Simulation summary

Formula & Symmetry & Case & Method & Result \\
\hline
Zn$_2$NaCsAsP & P4mm, no. 99 & 1 + 1 superlattice & r2SCAN0 & calculated bandgap energy 1.8 eV \\
Al$_2$IrCo & P4/mmm, no. 123 & 3 + 3 superlattice & PBEsol & mean atomic volume 12 Å³/atom \\
Ga$_2$InAsPSb & Pmm2, no. 25 & 1 + 1 superlattice & r2SCAN & E$_f$ -0.3 eV/atom \\
GaInP$_2$ & P3m1, no. 156 & 2 + 2 superlattice & r2SCAN & bulk modulus 75 GPa \\
Cu$_2$C$_2$N$_2$SeS & Pm, no. 6 & 1 + 1 superlattice & RS-DDH & calculated bandgap energy 3.8 eV \\
BiYO$_3$ & P3m1, no. 156 & 1 + 1 superlattice & MS1 & E$_f$ -2.4 eV/atom \\
Rb2K2ZnCdPbSn & Cm & 1 + 1 superlattice & PET-MAD-S 1.6 (machine-learned potential) & mean atomic volume 40 Å³/atom \\
SnAlTi$_6$ & P$\bar{6}$m2, no. 187 & 1 + 1 superlattice & r2SCAN & mean atomic volume 17 Å³/atom \\
VGe2 & I4/mmm & - & PBEsol & calculated bandgap energy 0.0 eV \\
SnPt$_5$ & Cmmm, no. 65 & - & MVS & density of electronic states g(E) within roughly 0.4 eV on either side of the Fermi level 0.705 states/eV per atom \\
Hg$_2$ZnTeSe$_2$ & Cmc2$_1$, no. 36 & - & MACE-MPA-0 (machine-learned potential) & E$_f$ -0.3 eV/atom \\
WSTe & - & two-dimensional structure, two layers, parallel, S over W & HSE06@PBE & calculated smallest direct gap 1.011 eV \\
Pd$_3$S & Cmcm, no. 63 & - & PET-MAD-S 1.6 (machine-learned potential) & E$_f$ -0.3 eV/atom \\
AlGaNi$_2$Fe$_2$Ti$_2$ & P$\bar{4}$m2, no. 115 & - & PBEsol & E$_f$ -0.5 eV/atom \\
Ir$_2$LiSi & Fm$\bar{3}$m, no. 225 & - & HSE06 & Poisson's ratio ν$_H$ in the Hill approximation 0.260; polycrystalline longitudinal sound velocity 5.617 km/s; transverse wave speed c$_T$ in a polycrystalline solid 3.201 km/s; θ$_D$^el 464.4 K \\
Rb2TeSeS4 & P1 & - & HSE06 & mean atomic volume 33 Å³/atom \\